formula  symmetry  functional  result  experiment
alpha-BeCl2  -  r2SCAN+rVV10 shifted to the HSE06 gap  a-axis refractive index at 589 nm 1.67; b-axis refractive index at 589 nm 1.67; n (E ∥ c, λ = 589 nm) 1.72  BeCl2 (phase not stated): refractive index = 1.719 (293 K)
Rh2Ga  I4/mmm  r2SCAN meta-GGA  atomic volume 13.7 Å³/atom  -